Crystal  Space group  Theory  Result
tetragonal PdRhTh$_4$  I422  r2SCAN  density 12.04 g/cm³; energy above competing phases 48 meV/atom; cohesive energy 6.10 eV/atom; states at Fermi level 1.01 per eV per atom
tetragonal HgNa$_2$Sr$_2$  P4/mmm  PBEsol  density 3.81 g/cm³; states at Fermi level 0.63 per eV per atom
orthorhombic KO$_4$PtSb  Pnma  r2SCAN  density 5.97 g/cm³; energy above competing phases 75 meV/atom; cohesive energy 4.26 eV/atom
rhombohedral Ba$_3$O$_6$U  R$\bar{3}$  r2SCAN  density 6.13 g/cm³; energy above competing phases 15 meV/atom; cohesive energy 6.14 eV/atom